According to r²SCAN+rVV10, amorphous Ge$_{0.25}$As$_{0.14}$Sb$_{0.17}$Se$_{0.44}$ (remark: a learned potential made the glass) has a site-averaged As Born charge of -0.39 e, a site-averaged Ge Born charge of 2.03 e, a site-averaged Sb Born charge of 2.21 e and a site-averaged Se Born charge of -1.88 e.
According to r²SCAN+rVV10, amorphous Ge$_{0.2}$Sb$_{0.14}$Se$_{0.66}$ (remark: a learned potential made the glass) has a site-averaged Ge Born charge of 2.43 e, a site-averaged Sb Born charge of 2.70 e and a site-averaged Se Born charge of -1.31 e.
According to r²SCAN+rVV10, amorphous Si$_{0.51}$Ba$_{0.31}$Ge$_{0.11}$B$_{0.07}$O$_{1.655}$ (remark: a learned potential made the glass) has a site-averaged B Born charge of 2.13 e, a site-averaged Ba Born charge of 2.62 e, a site-averaged Ge Born charge of 3.15 e, a site-averaged O Born charge of -1.75 e and a site-averaged Si Born charge of 3.11 e.
According to r²SCAN+rVV10, amorphous Nb$_{0.35}$Al$_{0.07}$Te$_{0.58}$O$_{2.14}$ (remark: a learned potential made the glass) has a site-averaged Al Born charge of 3.45 e, a site-averaged Nb Born charge of 6.11 e, a site-averaged O Born charge of -2.30 e and a site-averaged Te Born charge of 4.35 e.
According to r²SCAN+rVV10, amorphous Si-C-N-H (30 at.% C, 17 at.% N and 6 at.% H, balance Si, 2.497 g/cm3) (remark: a learned potential made the glass) has a site-averaged C Born charge of -2.47 e, a site-averaged H Born charge of -0.41 e, a site-averaged N Born charge of -2.80 e and a site-averaged Si Born charge of 2.63 e.
According to r²SCAN+rVV10, amorphous Ge$_{0.08}$Se$_{0.61}$S$_{0.31}$ (remark: a learned potential made the glass) has a site-averaged Ge Born charge of 2.47 e, a site-averaged S Born charge of -0.53 e and a site-averaged Se Born charge of -0.05 e.
According to r²SCAN+rVV10, a-Zr-Y-O (cation ratio Zr:Y = 88:12) (remark: a learned potential made the glass) has a site-averaged O Born charge of -2.59 e, a site-averaged Y Born charge of 4.02 e and a site-averaged Zr Born charge of 5.16 e.
At the r²SCAN+rVV10 level, amorphous Si$_{0.3}$N$_{0.25}$O$_{0.1}$H$_{0.35}$ (2.206 g/cm3) (remark: a learned potential made the glass) shows a site-averaged H Born charge of -0.27 e, a site-averaged N Born charge of -2.20 e, a site-averaged O Born charge of -1.91 e and a site-averaged Si Born charge of 2.78 e.
According to r²SCAN+rVV10, amorphous Sn56Al39In5 oxide (remark: a learned potential made the glass) has a site-averaged Al Born charge of 2.93 e, a site-averaged In Born charge of 3.32 e, a site-averaged O Born charge of -2.01 e and a site-averaged Sn Born charge of 4.04 e.
According to r²SCAN+rVV10, amorphous In$_{0.73}$Si$_{0.14}$W$_{0.13}$O$_{1.765}$ (remark: a learned potential made the glass) has a site-averaged In Born charge of 3.36 e, a site-averaged O Born charge of -2.08 e, a site-averaged Si Born charge of 3.38 e and a site-averaged W Born charge of 5.66 e.
According to r²SCAN+rVV10, amorphous Si$_{0.64}$Al$_{0.27}$Ti$_{0.09}$O$_{1.865}$ (remark: a learned potential made the glass) has a site-averaged Al Born charge of 2.68 e, a site-averaged O Born charge of -1.67 e, a site-averaged Si Born charge of 3.22 e and a site-averaged Ti Born charge of 3.65 e.
At the r²SCAN+rVV10 level, amorphous As$_{0.27}$Te$_{0.73}$ (remark: a learned potential made the glass) shows a site-averaged As Born charge of 1.12 e and a site-averaged Te Born charge of -0.41 e.
According to r²SCAN+rVV10, amorphous La$_{0.59}$Hf$_{0.31}$Zr$_{0.05}$Te$_{0.05}$O$_{1.705}$ (remark: a learned potential made the glass) has a site-averaged Hf Born charge of 4.73 e, a site-averaged La Born charge of 4.16 e, a site-averaged O Born charge of -2.56 e, a site-averaged Te Born charge of 3.73 e and a site-averaged Zr Born charge of 5.05 e.
According to r²SCAN+rVV10, amorphous Hf$_{0.33}$Al$_{0.29}$La$_{0.25}$Zr$_{0.13}$O$_{1.73}$ (remark: a learned potential made the glass) has a site-averaged Al Born charge of 2.84 e, a site-averaged Hf Born charge of 4.70 e, a site-averaged La Born charge of 4.19 e, a site-averaged O Born charge of -2.34 e and a site-averaged Zr Born charge of 4.78 e.
According to r²SCAN+rVV10, amorphous Si$_{0.55}$K$_{0.23}$Mg$_{0.22}$O$_{1.435}$ (remark: a learned potential made the glass) has a site-averaged K Born charge of 1.18 e, a site-averaged Mg Born charge of 1.93 e, a site-averaged O Born charge of -1.63 e and a site-averaged Si Born charge of 3.00 e.
At the r²SCAN+rVV10 level, amorphous Hf64Ti36 oxide (remark: a learned potential made the glass) shows a site-averaged Hf Born charge of 5.18 e, a site-averaged O Born charge of -2.53 e and a site-averaged Ti Born charge of 4.88 e.